First-principles data

Task: estimate the DFT-PBE result for cubic Mn<sub>3</sub>GaP (Pm-3m, cubic) (remark: not the ground state).
Answer: lowest optical phonon at the zone centre (negative if imaginary) -114.5 cm⁻¹

Task: estimate the DFT-PBEsol result for anti-CdI2-type tantalum hemicarbide ((0001) in-plane biaxial strain of -0.5%).
Answer: lowest optical phonon at the zone centre (negative if imaginary) 129.6 cm⁻¹

Task: estimate the revPBE+D3(BJ) result for wurtzite boron arsenide (P6<sub>3</sub>mc, hexagonal).
Answer: lowest optical phonon at the zone centre (negative if imaginary) 133.7 cm⁻¹

Q: What does PET-OMAD-S (machine-learned potential) give for a two-dimensional structure of GeSnSe<sub>4</sub> (biaxially strained in plane by +0.8%)?
A: The lowest optical phonon at the zone centre (negative if imaginary) is 62.60 cm⁻¹.

Task: estimate the PET-OMat-S+D3(BJ) (machine-learned potential) result for hexagonal Ga<sub>6</sub>N<sub>5</sub>P (P-6m2, hexagonal).
Answer: lowest optical phonon at the zone centre (negative if imaginary) -325.4 cm⁻¹

Task: estimate the MACE-MPA-0 (machine-learned potential) result for NaBiHf2O6 (P4mm).
Answer: lowest optical phonon at the zone centre (negative if imaginary) -31.85 cm⁻¹

Q: What does DFT-r2SCAN give for cubic antiperovskite Na<sub>3</sub>OCl ((001) in-plane biaxial strain of -1%)?
A: The lowest optical phonon at the zone centre (negative if imaginary) is 80.42 cm⁻¹, the mean electronic relative permittivity is 2.656, the long-wavelength refractive index (mean over directions) is 1.630 and the birefringence (extraordinary less ordinary index) is 0.003.

Q: What does DFT-PBEsol give for rhombohedral K<sub>2</sub>ClBr (R-3m, rhombohedral) ((0001)-plane biaxial strain: -3%, cell clamped out of plane)?
A: The lowest optical phonon at the zone centre (negative if imaginary) is 96.58 cm⁻¹ and the mean electronic relative permittivity is 2.594.

Q: What does MACE-MPA-0 (machine-learned potential) give for orthorhombic SrCaRu<sub>2</sub>O<sub>6</sub> (Amm2, orthorhombic)?
A: The lowest optical phonon at the zone centre (negative if imaginary) is 104.4 cm⁻¹.

In experiments on ZrTiO4 (Pbcn), the refractive index is 2.2 (film, at 500 nm).
Task: estimate the DFT-PBE result for tetragonal ZrTiO<sub>4</sub> (zirconium titanate) (I-4m2, tetragonal).
Answer: lowest optical phonon at the zone centre (negative if imaginary) -168.5 cm⁻¹, mean electronic relative permittivity 5.591, long-wavelength refractive index (mean over directions) 2.365 and birefringence (extraordinary less ordinary index) -0.154

Task: estimate the PET-OMat-S (machine-learned potential) result for orthorhombic Pb<sub>2</sub>HgS<sub>3</sub> (Immm, orthorhombic).
Answer: lowest optical phonon at the zone centre (negative if imaginary) -49.01 cm⁻¹

In the lab, KNbO3 (Amm2) shows an electronic permittivity of 4.69 and a refractive index of 2.2912 (single crystal, at 600 nm). In the lab, KNbO3 (orthorhombic, Amm2) shows a size of the birefringence of 0.1789 (single crystal, at 532 nm).
Task: estimate the DFT-PBEsol result for tetragonal perovskite potassium niobate.
Answer: lowest optical phonon at the zone centre (negative if imaginary) -113.4 cm⁻¹, mean electronic relative permittivity 5.806, long-wavelength refractive index (mean over directions) 2.409 and birefringence (extraordinary less ordinary index) -0.217

Task: estimate the PET-OMat-S (machine-learned potential) result for rhombohedral Al<sub>3</sub>Ga<sub>2</sub>PAs<sub>4</sub> (R3m, rhombohedral).
Answer: lowest optical phonon at the zone centre (negative if imaginary) 48.19 cm⁻¹

Q: What does SevenNet-0 (machine-learned potential) give for TaNSe (P21/c) (remark: doubtful: it relaxed to a cell whose proportions differ from the given one's by over 8%)?
A: The lowest optical phonon at the zone centre (negative if imaginary) is 32.78 cm⁻¹.

Q: What does SevenNet-l3i5 (machine-learned potential) give for orthorhombic LaRe<sub>2</sub>SiC (Cmcm, orthorhombic)?
A: The lowest optical phonon at the zone centre (negative if imaginary) is 78.30 cm⁻¹.

Q: What does DFT-PBEsol give for SnSi7 (P3m1)?
A: The lowest optical phonon at the zone centre (negative if imaginary) is 56.18 cm⁻¹.

Task: estimate the PET-OMat-S (machine-learned potential) result for SiGe (P-6m2).
Answer: lowest optical phonon at the zone centre (negative if imaginary) 51.61 cm⁻¹

Task: estimate the DFT-PBEsol result for cubic La<sub>2</sub>MgTl (Fm-3m, cubic).
Answer: lowest optical phonon at the zone centre (negative if imaginary) 77.95 cm⁻¹

Q: What does PET-OMat-S (machine-learned potential) give for tetragonal TiTaRuAl (P4mm, tetragonal)?
A: The lowest optical phonon at the zone centre (negative if imaginary) is 117.5 cm⁻¹.

Q: What does DFT-r2SCAN give for orthorhombic Al<sub>4</sub>P<sub>2</sub>AsSb (Pmm2, orthorhombic) ((010) in-plane biaxial strain of -3%)?
A: The lowest optical phonon at the zone centre (negative if imaginary) is 74.36 cm⁻¹.

Q: What does PBE+D3(BJ) give for SnCdO2 (P4mm)?
A: The lowest optical phonon at the zone centre (negative if imaginary) is 111.2 cm⁻¹.

Task: estimate the DFT-PBEsol result for CdHgSSe (P3m1) (-1% biaxial strain in the (0001) plane).
Answer: lowest optical phonon at the zone centre (negative if imaginary) 27.08 cm⁻¹

Q: What does PBE+D3(BJ) give for trigonal TiPBr (P3m1, trigonal)?
A: The lowest optical phonon at the zone centre (negative if imaginary) is 118.6 cm⁻¹.

Q: What does DFT-PBE give for wurtzite CdS (P63mc) (at 3 GPa)?
A: The lowest optical phonon at the zone centre (negative if imaginary) is 40.41 cm⁻¹.